Computed values

DFT (r2SCAN) gives Fr2NaLiSe2 (P-4m2) a CBM effective mass of 0.23 m_0.

r2SCAN+rVV10 predicts that Os2O2BrCl3 (C2) has a formation enthalpy of -0.81 eV atom⁻¹.

HSE06+D3(BJ) predicts that Se (C2/c, No. 15) (+1% equibiaxial strain in (001), other strain components zero) has a calculated energy band gap of 1.81 eV. In the lab, unstrained Se (gray, helical chains, P3121) shows a band gap of 1.84 eV.

DFT (r2SCAN) predicts that ScAg2O4 (I41/a, No. 88) has a formation enthalpy of -1.42 eV atom⁻¹.

OFR2 predicts that MoRh (P4/mmm, No. 123) (biaxially strained by -0.8% in the (001) plane) has a V/N of 14.2 Å³/atom.

vdW-DF-C09 gives LiTaO2 (P63/mmc, No. 194) a bulk modulus of 178 GPa.

DFT (r2SCAN) predicts that Sn4Zn2Se5Te (P3m1) has a V/N of 34.0 Å³/atom.

DFT-LDA gives CuO2 (I41/amd, No. 141) a density of states within about 0.2 eV of the Fermi energy of 1.074 states/eV per atom and an energy relative to the Cmcm phase of 126.6 meV atom⁻¹.

r2SCAN+SOC gives La4Zn2In (R-3m, No. 166) a formation enthalpy of -0.31 eV atom⁻¹.

r2SCAN+SOC predicts that Ba2MgAgAl4 (C2/m, No. 12) has a density of states within about 0.2 eV of the Fermi energy of 0.591 states/eV per atom.

hybrid DFT (HSE06) gives wurtzite GaAs a calculated energy band gap of 1.34 eV. Experimentally, GaAs (phase not stated) has a band gap of 1.42 eV (298 K, direct, high purity).

DFT (PBEsol) gives LaPdAl (P-6m2, No. 187) a formation enthalpy of -0.69 eV atom⁻¹.

DFT (PBEsol) predicts that LiZrPdAl (P4/nmm) has a density of states within about 0.4 eV of the Fermi energy of 0.380 states/eV per atom and a total energy with respect to the F-43m-ordered phase of 176.3 meV atom⁻¹.

mBJ gives Pb3Hg3S2Se4 (Cm) a m_h* (harmonic average over directions) of 0.640 m_0.

hybrid DFT (HSE06) predicts that Rb2LaInTe4 (P2/m, No. 10) has a calculated energy band gap of 0.70 eV.

DFT (PBEsol) gives ZnRhTe (F-43m, No. 216) (in the unit cell of MnRhTe) a density of states within about 0.2 eV of the Fermi energy of 0.456 states/eV per atom, a Fermi velocity averaged over the Fermi surface of 6.490 10⁵ m/s, a G_VRH of 21.58 GPa, an aggregate Young's modulus Y (VRH) of 61.38 GPa, an elastic stiffness constant C11 of 157.5 GPa and an elastic stiffness constant C12 of 118.9 GPa.

DFT (r2SCAN) predicts that TaW5Mo4 (P4/mmm, No. 123) has a lattice parameter a of 3.174 angstrom, a c of 15.93 angstrom, a calculated density of 15.36 g/cm^3, a mean nearest-neighbor separation of 2.743 angstrom, a shortest bond length from W to its first coordination sphere of 2.733 angstrom and a longest W–X distance (X = first-shell neighbor) of 2.791 angstrom.

hybrid DFT (HSE06) gives BaCaAl4O8 (Pm) (-1.5% biaxial strain in the (100) plane) a strong optical absorption onset E_onset at 10 μm⁻¹ of 7.088 eV, a spectral reflectance at 589 nm of 7.310 %, a refractive index at a wavelength of 589 nm of 1.741, an extinction coefficient k at 589 nm of 0.000, a refractive index at a wavelength of 193 nm of 2.000 and an extinction coefficient k at 193 nm of 0.027.

GAM predicts that AuPd2CuSn2 (P3m1, No. 156) (under uniaxial strain of +1% in the [1-100] direction, other dimensions fixed) has a density of states within about 0.2 eV of the Fermi energy of 0.312 states/eV per atom, an energy difference ΔE with respect to the unstrained lattice of 0.779 meV atom⁻¹ and a uniaxial stress (+ tensile, − compressive) of 1.751 GPa.

DFT (PBEsol) gives Rh4Co5Ni (P-6m2, No. 187) a formation enthalpy of 0.08 eV atom⁻¹.

HSE12s predicts that Co4NiPt4Cu (Cm, No. 8) (under 4.5 GPa pressure) has a density of states within about 0.2 eV of the Fermi energy of 0.320 states/eV per atom, a spin polarization ratio near the Fermi energy of -21.26 % and a largest local spin magnetic moment μ_spin of 2.494 Bohr magnetons.

DFT (r2SCAN) predicts that GeSi7 (I-42m, No. 121) has a V/N of 20.4 Å³/atom.

RPA@r2SCAN predicts that hcp Pt (remark: doubtful: it includes the strain energy of another functional's geometry) has a structural energy difference ΔE relative to the fcc phase of 72.21 meV atom⁻¹.

r2SCAN+D3(BJ) gives Ti4ZrSe10 (P-3m1) (+2.25% shear strain between [1-100] and [11-20]) a calculated energy band gap of 0.00 eV.

r2SCAN-L gives MgZnO2 (I-42d, No. 122) (biaxially strained by -0.75% in the (001) plane) a CBM effective mass of 0.30 m_0.

r2SCAN+D3(BJ) predicts that Xe (P63/mmc) has a strong optical absorption onset E_onset at 10 μm⁻¹ of 7.703 eV, a spectral reflectance at 589 nm of 4.711 %, a refractive index at a wavelength of 589 nm of 1.554, an extinction coefficient k at 589 nm of 0.000, a refractive index at a wavelength of 193 nm of 1.805 and an extinction coefficient k at 193 nm of 0.000. In experiments on Xe (solid, Fm-3m), the refractive index is 1.485 (at 589 nm, 80 K).

MS0 predicts that Ga4SbBi3 (R3m, No. 160) has a density of states within about 0.2 eV of the Fermi energy of 0.083 states/eV per atom.

DFT-LDA gives C6H3F3 (C2/c, No. 15) (under 6 GPa pressure) a calculated energy band gap of 4.01 eV.

DFT (r2SCAN) predicts that Ti2Co3NiAl10 (Amm2, No. 38) has a lattice parameter a of 5.493 angstrom, a b-axis lattice constant of 5.494 angstrom, a c of 14.35 angstrom, a calculated density of 4.608 g/cm^3, a mean nearest-neighbor separation of 2.475 angstrom and a shortest bond length from Al to its first coordination sphere of 2.382 angstrom.

DFT (r2SCAN) predicts that RuCu8 (I4/mmm, No. 139) has a V/N of 11.8 Å³/atom.

PBEsol+DMFT predicts that Mo2ZnO4 (Fd-3m, No. 227) (-1.5% axial strain in the [110] direction) has a largest screened d-shell local moment in the paramagnetic phase of 0.517 Bohr magnetons, a largest instantaneous d-shell magnetic moment of 1.804 Bohr magnetons and a quasiparticle mass renormalization of 1.541.

AM05 gives TiNiCo2 (P4/mmm, No. 123) (remark: doubtful: it includes the strain energy of another functional's geometry) a formation enthalpy of -0.33 eV atom⁻¹.